Q: What does r2SCAN+U give for tavorite LiVPO$_{4}$F?
A: The m$_{e}$* at 7° from b is 15 mₑ.